{"formula": "Pt-Zn-Al compound Pt4ZnAl3", "sg": "I4/mmm", "case": "(100) surface plane, film 8.0 angstroms in thickness", "xc": "DFT (PBEsol)", "E_surf [J m-2]": 1.62}
{"formula": "Ta-Mo compound Ta4Mo3", "sg": "R3m", "case": "(11-20) surface plane, film 4.5 angstroms in thickness", "xc": "DFT (PBEsol)", "E_surf [J m-2]": 2.88}
{"formula": "scandium tin nitride Sc2SnN", "sg": "R-3m", "case": "(11-20) surface plane, film 8.2 angstroms in thickness", "xc": "optB88-vdW", "remark": "doubtful: it includes the strain energy of another functional's geometry", "E_surf [J m-2]": 1.51}
{"formula": "strontium iridium silicide SrIr2Si2", "sg": "I4/mmm", "case": "(100) surface plane, film 16.4 angstroms in thickness", "xc": "HSE06 hybrid DFT", "remark": "doubtful: it includes the strain energy of another functional's geometry", "E_surf [J m-2]": 1.79}